Task: estimate the transition-state theory on rev-vdW-DF2//r2SCAN+rVV10 (no better than guessing on published processes) result for the initial uptake of (cyclopentadienyl)tris(dimethylamido)hafnium after the inhibitor benzotriazole (100 Pa; a layer with a one-molecule gap in each cell wherever it stays) on clean Cu(111) surface versus an a-SiO2 surface with 4.1 OH groups per nm² (partial pressure of the precursor: 10 Pa) (remark: this method missed its lab check on sticking probabilities; first steps on ideal surfaces, not a film's selectivity; one patch of a glass that a learned potential made; the slab has a lower form; this approach missed its lab check on selectivity; uptake on Cu(111) is rough; uptake on SiO2 is rough).
Answer: log10[uptake rate on Cu(111) / uptake rate on SiO2] at 150 °C -25.4, log10[uptake rate on Cu(111) / uptake rate on SiO2] at 250 °C -20.1 and log10[uptake rate on Cu(111) / uptake rate on SiO2] at 350 °C -16.5